First-principles data

- InN₄ScY₂ (Cmmm, no. 65): hybrid DFT (HSE06) calculated energy gap 1.91 eV
- KUF6 (R-3): DFT-PBEsol ρ_calc 4.826 g/cc, mean nearest-neighbour (NN) spacing 2.172 Å, lattice parameter a 7.652 Å, c-axis lattice parameter 7.963 Å, average of the 12 shortest interatomic distances from the K site 3.025 Å
- Al₅RhZr (P4/mmm, no. 123): SOGGA second-order elastic constant C33 244.9 GPa, second-order elastic constant C44 76.65 GPa, Voigt-Reuss-Hill Poisson ratio ν_VRH 0.240, longitudinal acoustic velocity (polycrystalline average) 6.962 km/s, vt (polycrystal) 4.073 km/s, Debye temperature from elastic constants 527.1 K
- AlCu (Cmcm, no. 63): DFT (r2SCAN) DOS within ~0.2 eV of EF 0.241 states/eV per atom, average electron speed at the Fermi level 10.87 10⁵ m/s
- Al₂As₂Bi₂GaIn (Cm, no. 8): PET-MAD-S 1.6 (machine-learned potential) ΔEf -0.20 eV/atom
- GeNb₂STe (P3m1, no. 156): r²SCAN+D3(BJ) ΔEf -0.57 eV/atom
- CuAu-ordered copper gallium disulfide: DFT (r2SCAN) orientationally averaged effective hole mass (harmonic average) 0.431 m₀ [measured: CuGaS2 (chalcopyrite, I-42d): hole mass = 0.69 m_e]
- Al₂Ni₃Rh₃ (Pmmm, no. 47): MACE-MPA-0 (machine-learned potential) lowest zone-center optical phonon frequency (negative if imaginary) 63.68 cm^-1
- Pt₂S₆V (C2/m, no. 12): hybrid DFT (HSE06) (remark: doubtful: it includes the strain energy of another functional's geometry) ΔEf -0.57 eV/atom
- TaMoRuCo4Rh (Amm2): DFT-PBEsol V/N 12.3 Å3/atom
- TiTaIrRu5 (Pmm2), on the lattice of TiTaIrCo5: DFT (r2SCAN) mean nearest-neighbour (NN) spacing 2.545 Å, average of the 12 shortest interatomic distances from the Ru site 2.567 Å
- PdPt₃S₈ (R3̄m, no. 166): r²SCAN+D3(BJ) effective mass of electrons 0.37 m₀